formula & space group & case & theory & result \\
\hline
CsCl-type CoSi & - & antiferromagnetic order between adjacent (110) planes & WC & N(E) within ~0.4 eV of E_F 0.827 states/eV per atom; maximum local spin moment 0.000 μ_B \\
Pt3Ni5 & P4/mmm & - & LDA & N(E) within ~0.2 eV of E_F 1.727 states/eV per atom; spin polarization near the Fermi level -50.54 %; maximum local spin moment 0.654 μ_B \\
HgPb2S2Te & I-4m2 & - & r2SCAN & theoretical lowest direct bandgap 1.069 eV \\
ordered In0.4Ga0.6As0.4P0.6 & Imm2 & - & r2SCAN & V/N 23.3 Å³ per atom \\